Simulation summary

compound, symmetry, method, energy of formation [eV/atom]
Mn3BiO8, #212, r²SCAN+U, -1.57
RhSr3KO6, #167, r2SCAN, -2.20
Pu3FeBa4O12, #2, r²SCAN+U, -3.07
PtVZr2N, #123, r2SCAN, -1.24